Task: estimate the PET-MAD-S 1.6 (machine-learned potential) result for a neutral Rh vacancy defect (site 1 of 3) in Sr<sub>2</sub>Rh<sub>4</sub>AgSn<sub>3</sub> (space group P-4m2, No. 115) (supercell size: 30 atoms, reference: pure elements).
Answer: defect formation energy 0.85 eV

Task: estimate the r²SCAN result for a neutral Sr vacancy in Ba2SrZn2Ga2 (space group R-3m) (28-atom cell, from the pure elements).
Answer: defect formation energy 3.22 eV

Task: estimate the r²SCAN+rVV10 result for neutral Sr on the In site (5-fold site) in Sr<sub>3</sub>In<sub>7</sub>Ga<sub>4</sub> (space group P-1, No. 2) (supercell size: 28 atoms, reference: pure elements) (remark: doubtful: a reported test of magnetic order or of stability may not show what is said of it).
Answer: defect formation energy 0.33 eV

Task: estimate the PBEsol result for a neutral H interstitial defect in Cr<sub>3</sub>GaHfSe<sub>8</sub> (space group R3m, No. 160) (supercell size: 26 atoms, reference: pure elements).
Answer: defect formation energy 0.61 eV

Q: What does HSE06 give for a neutral Au vacancy defect (next to 2 Au and 6 Sn) in AuCuSn<sub>2</sub> (space group P-3m1, No. 164) (supercell size: 36 atoms, reference: pure elements) (remark: doubtful: it includes the strain energy of another functional's geometry)?
A: The defect formation energy is 0.48 eV.

Task: estimate the HSE06 result for a neutral Te vacancy defect (site 2 of 3) in Mg<sub>2</sub>Cd<sub>3</sub>HgTe<sub>6</sub> (space group P-4m2, No. 115) (supercell size: 24 atoms, reference: pure elements) (remark: doubtful: it includes the strain energy of another functional's geometry).
Answer: defect formation energy 3.10 eV

Task: estimate the PBEsol result for neutral Mg on the Mo site in Mg<sub>3</sub>MoO<sub>6</sub> (space group R3, No. 146) (supercell size: 70 atoms, reference: pure elements).
Answer: defect formation energy 8.28 eV

Task: estimate the WC result for a neutral Al vacancy in Mn2Au3Al (space group P4mm) (24-atom cell, from the pure elements) (remark: doubtful: it includes the strain energy of another functional's geometry).
Answer: defect formation energy 1.40 eV

Task: estimate the HSE06 result for a neutral native Al interstitial in RaAlO<sub>6</sub>I (space group P312, No. 149) (supercell size: 27 atoms, reference: pure elements) (remark: doubtful: it includes the strain energy of another functional's geometry).
Answer: defect formation energy 4.21 eV

Q: What does HSE06+D3(BJ) give for neutral Te on the S site (site 6 of 7) in Mo<sub>2</sub>V<sub>2</sub>S<sub>7</sub>Te (space group P3m1, No. 156) (supercell size: 36 atoms, reference: pure elements) (remark: doubtful: it includes the strain energy of another functional's geometry)?
A: The defect formation energy is 0.78 eV.

Task: estimate the r²SCAN result for a neutral La vacancy (6-fold site) in La3CuN3 (space group P4/mmm) (28-atom cell, from the pure elements).
Answer: defect formation energy 4.95 eV

Task: estimate the r²SCAN result for a neutral H interstitial defect in K<sub>3</sub>Cu<sub>2</sub>O<sub>4</sub> (space group Cmcm, No. 63) (supercell size: 36 atoms, reference: pure elements).
Answer: defect formation energy -0.24 eV

Task: estimate the HSE06 result for a neutral Li-on-Fe antisite (site 3 of 3) in Li4NbFe3O12 (space group P2) (40-atom cell, from the pure elements) (remark: not the ground state; doubtful: it includes the strain energy of another functional's geometry).
Answer: defect formation energy 4.53 eV

Task: estimate the PBEsol result for a neutral Cu vacancy (4-fold site) in La2Cu3Ga4Al (space group P-4m2) (30-atom cell, from the pure elements).
Answer: defect formation energy 1.26 eV

Q: What does SevenNet-l3i5 (machine-learned potential) give for a neutral Bi-on-Pd antisite (site 4 of 4) in V2Pd9Bi (space group P4/mmm) (24-atom cell, from the pure elements)?
A: The defect formation energy is 0.82 eV.

Task: estimate the PET-OMat-S (machine-learned potential) result for a neutral Au vacancy defect (next to 1 Au and 6 Sn) in Au<sub>6</sub>CuInSn<sub>8</sub> (space group P-3m1, No. 164) (supercell size: 48 atoms, reference: pure elements).
Answer: defect formation energy 0.62 eV

Task: estimate the PBEsol result for a neutral In vacancy defect in MgSc<sub>2</sub>Au<sub>4</sub>In (space group R-3m, No. 166) (supercell size: 32 atoms, reference: pure elements).
Answer: defect formation energy 1.84 eV

Task: estimate the MACE-MPA-0 (machine-learned potential) result for a neutral In vacancy (site 3 of 5) in Ba2In7Al (space group P-4m2) (30-atom cell, from the pure elements).
Answer: defect formation energy 0.51 eV

Task: estimate the SevenNet-0 (machine-learned potential) result for a neutral La vacancy in MgLa2Ni4Ge3 (space group P-4m2) (30-atom cell, from the pure elements).
Answer: defect formation energy 3.38 eV

Task: estimate the PET-OMAD-S (machine-learned potential) result for a neutral Te vacancy defect (site 2 of 4) in Mg<sub>3</sub>Zn<sub>5</sub>Se<sub>4</sub>Te<sub>4</sub> (space group Pm, No. 6) (supercell size: 32 atoms, reference: pure elements).
Answer: defect formation energy 2.84 eV

Q: What does PBEsol give for a neutral Te vacancy defect (site 3 of 6) in Mg<sub>3</sub>Cd<sub>2</sub>HgTe<sub>6</sub> (space group Cm, No. 8) (supercell size: 36 atoms, reference: pure elements)?
A: The defect formation energy is 1.95 eV.

Q: What does HSE06 give for a neutral As vacancy defect in BaMn<sub>2</sub>As<sub>2</sub>O (space group P4/mmm, No. 123) (supercell size: 24 atoms, reference: pure elements) (remark: doubtful: it includes the strain energy of another functional's geometry)?
A: The defect formation energy is 0.10 eV.

Task: estimate the r²SCAN result for a neutral H interstitial defect in Y<sub>2</sub>ScGaN<sub>4</sub> (space group C2/m, No. 12) (supercell size: 32 atoms, reference: pure elements).
Answer: defect formation energy 0.40 eV

Task: estimate the PBEsol result for a neutral Sb vacancy defect (site 1 of 3) in Ba<sub>2</sub>PdCu<sub>3</sub>Sb<sub>4</sub> (space group P-4m2, No. 115) (supercell size: 30 atoms, reference: pure elements) (remark: doubtful).
Answer: defect formation energy 1.14 eV